Neutral gold on the antimony site in Au2Ga2Sb [P63/mmc] (30-atom cell, μ_i = μ_i(pure element)) was studied in HSE06 (remark: doubtful: it includes the strain energy of another functional's geometry), where its formation energy equals 0.06 eV.
Within r²SCAN-L, neutral vanadium on the manganese site in V5MnSi2 [P-4m2] (32-atom cell, μ_i = μ_i(pure element)) (remark: doubtful: it includes the strain energy of another functional's geometry) is found to have a formation energy of 0.49 eV.
Within r²SCAN+D3(BJ), a neutral native aluminum interstitial in Ga3Al3P4As2 [Pm] (24-atom cell, μ_i = μ_i(pure element)) (remark: doubtful: it includes the strain energy of another functional's geometry) is found to have a formation energy of 3.35 eV.
Within WC, a neutral indium monovacancy (site 2 of 4) in CuIn5Se8 [C2] (28-atom cell, μ_i = μ_i(pure element)) (remark: doubtful: it includes the strain energy of another functional's geometry) is found to have a formation energy of 3.20 eV.
Neutral antimony on the gallium site in GaAl5As3Sb3 [Pm] (48-atom cell, μ_i = μ_i(pure element)) was studied in HSE06, where its formation energy equals 2.21 eV.
Neutral indium on the aluminum site (site 1 of 2) in InGa5Al2Sb8 [P1] (32-atom cell, μ_i = μ_i(pure element)) was studied in HSE06 (remark: doubtful: it includes the strain energy of another functional's geometry), where its formation energy equals 0.28 eV.
Within PET-OMAD-S (machine-learned potential), neutral indium on the palladium site (site 3 of 3) in Ca2Pd4InSb3 [P-4m2] (30-atom cell, μ_i = μ_i(pure element)) is found to have a formation energy of 1.55 eV.
A neutral nitrogen interstitial defect in CaLa2CSn [P4/mmm] (30-atom cell, μ_i = μ_i(pure element)) was studied in GGA-PBEsol, where its formation energy equals -0.60 eV.
Within LDA, neutral scandium on the yttrium site in Y3Sc2Al3O12 garnet (80-atom cell, μ_i = μ_i(pure element)) (remark: doubtful: it includes the strain energy of another functional's geometry) is found to have a formation energy of 1.22 eV.
A neutral selenium monovacancy in a sheet of ordered HfS1.6Se0.4 (30-atom cell, μ_i = μ_i(pure element)) was studied in r²SCAN, where its formation energy equals 3.90 eV.
Neutral antimony on the arsenic site in Al6P3AsSb2 [P3m1] (48-atom cell, μ_i = μ_i(pure element)) was studied in SevenNet-l3i5 (machine-learned potential), where its formation energy equals 0.94 eV.
A neutral Sc-on-Mg antisite in Mg2ScAu4Al [R-3m] (32-atom cell, from the pure elements) was studied in HSE06 (remark: doubtful: it includes the strain energy of another functional's geometry), where its formation energy equals -0.60 eV.
Neutral sodium on the lithium site in K2NaLiTe2 [P-4m2] (48-atom cell, μ_i = μ_i(pure element)) was studied in r²SCAN, where its formation energy equals 0.09 eV.
Within GGA-PBEsol, a neutral Mg vacancy in MgVF6 [R-3] (32-atom cell, from the pure elements) is found to have a formation energy of 6.24 eV.
Within PET-OMat-S (machine-learned potential), a neutral La vacancy (next to 10 La and 2 Mg) in MgLa7 [Fm-3m] (32-atom cell, Mg-rich) is found to have a formation energy of 1.43 eV.
A neutral phosphorus monovacancy (site 2 of 2) in KNaMg2P2 [P4mm] (24-atom cell, μ_i = μ_i(pure element)) was studied in LDA (remark: doubtful), where its formation energy equals 3.58 eV.
Within LDA, a neutral selenium monovacancy (site 4 of 4) in TlCr5Se8 [C2/m] (28-atom cell, μ_i = μ_i(pure element)) (remark: doubtful: it includes the strain energy of another functional's geometry) is found to have a formation energy of 2.44 eV.
Within r²SCAN, a neutral tin monovacancy (4-fold site) in tin sesquiselenide [Cc] (30-atom supercell, Se-rich conditions) is found to have a formation energy of 0.67 eV.
Within r²SCAN+rVV10, a neutral Bi vacancy (next to 1 Se and 5 Te) in Bi3Sb3Se2Te7 [P1] (30-atom cell, from the pure elements) is found to have a formation energy of 2.01 eV.
A neutral arsenic monovacancy (site 4 of 5) in GaAl5As5Sb [Pm] (48-atom cell, μ_i = μ_i(pure element)) was studied in HSE06 (remark: doubtful: it includes the strain energy of another functional's geometry), where its formation energy equals 4.58 eV.
Within HSE06, a neutral silver monovacancy in AgSn2GeAs4 [I-42m] (32-atom cell, μ_i = μ_i(pure element)) (remark: doubtful: it includes the strain energy of another functional's geometry) is found to have a formation energy of -0.11 eV.
Within HSE06, a neutral Al-on-Ga antisite (site 1 of 3) in Ga3Al3N5P [Cm] (36-atom cell, from the pure elements) (remark: doubtful: it includes the strain energy of another functional's geometry) is found to have a formation energy of -1.42 eV.
Within MACE-MPA-0 (machine-learned potential), a neutral Pd-on-Al antisite in YPd2Al3 [P6/mmm] (54-atom cell, from the pure elements) is found to have a formation energy of -0.26 eV.
Within rVV10, neutral selenium on the tin site (next to 1 S and 5 Se) in Sn2Ge2SSe7 [Pm] (24-atom cell, μ_i = μ_i(pure element)) is found to have a formation energy of 1.39 eV.
A neutral native copper interstitial in ScCu4Ga3O8 [P2/m] (32-atom cell, μ_i = μ_i(pure element)) was studied in HSE06 (remark: doubtful: it includes the strain energy of another functional's geometry), where its formation energy equals 4.22 eV.
A neutral native indium interstitial in MgLa2InN [P4/mmm] (30-atom cell, μ_i = μ_i(pure element)) was studied in GGA-PBEsol, where its formation energy equals 2.26 eV.
Within SevenNet-0 (machine-learned potential), a neutral strontium monovacancy (site 1 of 2) in Sr4RuGaO8 [Cmmm] (28-atom cell, μ_i = μ_i(pure element)) (remark: not the ground state) is found to have a formation energy of 6.62 eV.
Within MS1, a neutral carbon monovacancy in TiCrC2 [P63/mmc] (32-atom cell, μ_i = μ_i(pure element)) (remark: doubtful: it includes the strain energy of another functional's geometry) is found to have a formation energy of 0.76 eV.
A neutral O interstitial in CaH2O2 [P-3m1] (45-atom cell, from the pure elements) was studied in HSE06+D3(BJ) (remark: doubtful: it includes the strain energy of another functional's geometry), where its formation energy equals 1.14 eV.
A neutral magnesium monovacancy (site 1 of 5) in Mg14InBi [P4/mmm] (32-atom cell, μ_i = μ_i(pure element)) was studied in LDA (remark: doubtful: it includes the strain energy of another functional's geometry), where its formation energy equals 0.75 eV.
Neutral nickel on the copper site (next to 12 Cu) in NiCu3 [P4/mmm] (32-atom supercell, Ni-rich conditions) was studied in r²SCAN, where its formation energy equals 0.21 eV.
Neutral cobalt on the indium site (12-fold site) in HfCoIn5 [P4/mmm] (28-atom cell, μ_i = μ_i(pure element)) was studied in HSE06 (remark: doubtful: it includes the strain energy of another functional's geometry), where its formation energy equals -1.17 eV.